crystal; case; functional; remark; shortest hydrogen bond (O-H···O, from the surface's H to the acceptor) [Å]; largest change in O-H bond length on adsorption [Å]
H2O on amorphous SiO2 with 2.1 trimethylsiloxy (OSiMe3) and 2.1 OH groups per nm²; non-dissociative adsorption, θ = 0.69 nm⁻²; r²SCAN+rVV10; "distant slab atoms move, so it may depend on the cell's size; one small patch, and a learned potential made the glass; the surface is metastable, as it has a lower form"; 1.68; 0.013